Computed values

1. YPtAg2 (I4/mmm), (100) surface, 4.0 Å film: r²SCAN+SOC electron work function 3.3 eV
2. cubic Nb6AlGa (Pm-3, no. 200): r2SCAN meta-GGA ΔE_f -0.2 eV/atom
3. monoclinic Pb2CdSeTe2 (C2/m, no. 12), (110) slab, 4.2 Å thin film: DFT (PBEsol) ionization potential (IP) 4.8 eV
4. KSrRhH6 (F-43m), Ru substituting for Rh, 1 in 8: r²SCAN+D3(BJ)-ATM (remark: doubtful: the run may have ended in a false, metastable or unconverged electronic or spin state) energy of substitution 2.2 eV
5. tetragonal SrLa2Ag (P4mm, no. 99): HSE06 hybrid DFT (remark: doubtful) average v_F 2.639 10⁵ m/s
6. FeCo4Ge, (100) thin film, thickness ≈ 15 Å, indices referred to the ordered cell, Pt substituted for the outermost Co: DFT (PBEsol) electron work function 5.2 eV
7. monoclinic Hf4W2Al5Sn (Cm, no. 8), short dopant–dopant distance: DFT (PBEsol) N(E) within ~0.4 eV of E_F 0.614 states/eV per atom, pair association energy (negative favors association) 0.202 eV
8. Ta4TiC5 (R-3m), Si substituting for C (site 2 of 3), 1 in 20: r2SCAN meta-GGA lattice parameter a 3.168 Å, c lattice constant 38.71 Å, mean distance between the dopant and its 6 nearest neighbours 2.409 Å, change in cell volume per atom 2.586 %
9. HfZr2TiS8, free-standing 2D crystal: HSE06 hybrid DFT ionization potential (IP) 6.9 eV
10. triclinic Mg2Pb2Se3Te (P1, no. 1), neutral Mg-on-Pb antisite (next to 5 Se and 1 Te), supercell of 32 atoms: DSH calculated largest gap near E_F 1.722 eV, calculated energy of the lowest unoccupied state relative to the highest occupied state 1.722 eV
11. In4GaAlSb6 (P3m1): DFT (PBEsol) polycrystalline shear modulus in the Voigt-Reuss-Hill approximation 22.35 GPa, E_Hill 57.55 GPa, C11 78.60 GPa, C12 30.76 GPa, C13 25.78 GPa
12. monoclinic Y2Sc2BBr5 (C2/m, no. 12), Cl dopant on a Br site (next to 3 Sc and 1 Y), 1 of 15 replaced: r2SCAN meta-GGA N(E) within ~0.4 eV of E_F 0.386 states/eV per atom